First-principles data

Formula & System & Method & Remark & Result \\
\hline
Si0.5Ge0.5(100)-(2×1), with one H on each dimer atom & reaction Ge-H* + B2H6 → Ge-B2H5* + H2, 1.22 nm² cell, gas at 10 Pa & transition-state theory on rev-vdW-DF2//r2SCAN+rVV10 & this method missed its lab check on sticking probabilities; one random arrangement of the alloy; other bonds change too & Arrhenius activation energy referenced to the adsorbed state at 250 °C 1.19 eV; log10[k(250 °C)/s⁻¹] for the adsorbed precursor state reacting 0.6; log10 of the back-reaction rate constant in s⁻¹ at 250 °C -1.2; log10 of the reactive uptake coefficient at 250 °C -12.8 \\
amorphous SiO₂ surface with an OH density of 4.1 nm⁻² & reaction O-H* + RuCpEt(CO)2 → O-RuEt(CO)2* + CpH (RuCpEt(CO)2 = dicarbonyl(cyclopentadienyl)(ethyl)ruthenium) at a full inhibitor layer of bis(dimethylamino)dimethylsilane (bound by SiMe2(NMe2)2 + H* → SiC4H12N* + C2H7N; 2.1 per nm²), 1.45 nm² cell, gas at 10 Pa & transition-state theory on HSE06-D3(BJ)//r2SCAN+rVV10 & not checked against measurements; an unconfirmed saddle; one patch of a glass that a learned potential made; the slab has a lower form; with estimated vibrations & Arrhenius activation energy referenced to the adsorbed state at 250 °C 2.52 eV; log10[k(250 °C)/s⁻¹] for the adsorbed precursor state reacting -12.3; log10 of the back-reaction rate constant in s⁻¹ at 250 °C 11.9; log10 of the reactive uptake coefficient at 250 °C -23.6 \\
amorphous MoO3 with 4.1 OH per nm² (a model of molybdenum's native oxide) & reaction C4H9S* + H2O → BuSH + OH* at a full inhibitor layer of butanethiol (bound by BuSH + OH* → C4H9S* + H2O; 4.1 per nm²), 1.46 nm² cell, gas at 10 Pa & transition-state theory on r2SCAN+rVV10 & this method missed its lab check on layers' densities and losses; an upper limit; from a constrained structure, not a true saddle; one patch of a glass that a learned potential made; with estimated vibrations & Arrhenius activation energy referenced to the adsorbed state at 250 °C 1.53 eV; log10 of the pre-exponential factor for the reaction from the adsorbed state in s⁻¹ at 250 °C 14.5; log10[k(250 °C)/s⁻¹] for the adsorbed precursor state reacting -0.2; log10 of the reactive uptake coefficient at 250 °C -10.6 \\
pristine Ru(0001) & reaction [C4H11O3Si]H* + Hf(NMe2)4 → [C4H11O3Si]Hf(NMe2)3* + HNMe2 (Hf(NMe2)4 = tetrakis(dimethylamido)hafnium) at a full inhibitor layer of butyltrihydroxysilane (bound by Si(nBu)(OH)3 → SiC4H11O3* + ½ H2; 5.1 per nm²), 1.57 nm² cell, gas at 10 Pa & transition-state theory on rev-vdW-DF2//r2SCAN+rVV10 & not checked against measurements; an unconfirmed saddle; with estimated vibrations & Arrhenius activation energy referenced to the adsorbed state at 250 °C 1.60 eV; log10[k(250 °C)/s⁻¹] for the adsorbed precursor state reacting -6.8; log10 of the reactive uptake coefficient at 250 °C -21.4 \\
aminated m-HfO₂(001) (3.8 μ-NH₂ and 3.8 μ-OH per nm²) & reaction O-H* + Ru(EtCp)2 → O-Ru(EtCp)* + EtCpH (Ru(EtCp)2 = bis(ethylcyclopentadienyl)ruthenium), 1.06 nm² cell, gas at 10 Pa & transition-state theory on HSE06-D3(BJ)//r2SCAN+rVV10 & r2SCAN+rVV10 missed its lab check on sticking probabilities; a higher saddle may lie on the way; crowded by its periodic images; the slab has a lower form & Arrhenius activation energy referenced to the adsorbed state at 250 °C 2.45 eV; log10[k(250 °C)/s⁻¹] for the adsorbed precursor state reacting -10.5; log10 of the back-reaction rate constant in s⁻¹ at 250 °C 7.1; log10 of the reactive uptake coefficient at 250 °C -17.8 \\
bare TiN(100) & reaction [C6H5N]H* + NiCp2 → [C6H5N]Ni(C5H5)* + CpH (NiCp2 = bis(cyclopentadienyl)nickel) at a full inhibitor layer of aniline (bound by aniline → C6H6N* + ½ H2; 4.5 per nm²), less one molecule per cell,, 1.78 nm² cell, gas at 10 Pa & transition-state theory on rev-vdW-DF2//r2SCAN+rVV10 & not checked against measurements; a spectator ligand has slipped on or left its metal; with estimated vibrations & Arrhenius activation energy referenced to the adsorbed state at 250 °C 3.00 eV; log10[k(250 °C)/s⁻¹] for the adsorbed precursor state reacting -16.0; log10 of the back-reaction rate constant in s⁻¹ at 250 °C 8.4; log10 of the reactive uptake coefficient at 250 °C -27.9 \\
amorphous Al₂O₃ with 7.2 OH nm⁻² after the reaction O-H* + MoOF₄ → O-MoOF₃* + HF & reaction MoOF3* + H2 → MoHOF2* + HF, 1.11 nm² cell, gas at 10 Pa & transition-state theory on r2SCAN+rVV10 & not checked against measurements; a lower path may exist; one patch of a glass that a learned potential made; the slab has a lower form & Arrhenius activation energy referenced to the adsorbed state at 250 °C 1.34 eV; log10 of the pre-exponential factor for the reaction from the adsorbed state in s⁻¹ at 250 °C 10.6; log10[k(250 °C)/s⁻¹] for the adsorbed precursor state reacting -2.3; log10 of the back-reaction rate constant in s⁻¹ at 250 °C 11.4; log10 of the reactive uptake coefficient at 250 °C -15.4 \\
pristine Cu(111) & reaction Ru(EtCp)2 → C14H17Ru* + H* (by C-H scission; Ru(EtCp)2 = bis(ethylcyclopentadienyl)ruthenium) at a full inhibitor layer of 1-hexene (bound by BuCHCH2 → C6H11* + ½ H2; 2.7 per nm²), less one molecule per cell,, 1.48 nm² cell, gas at 10 Pa & transition-state theory on r2SCAN+rVV10 & not checked against measurements; an unconfirmed saddle; with estimated vibrations & Arrhenius activation energy referenced to the adsorbed state at 250 °C 1.11 eV; log10 of the pre-exponential factor for the reaction from the adsorbed state in s⁻¹ at 250 °C 13.9; log10[k(250 °C)/s⁻¹] for the adsorbed precursor state reacting 3.2; log10 of the back-reaction rate constant in s⁻¹ at 250 °C 3.5; log10 of the reactive uptake coefficient at 250 °C -4.2 \\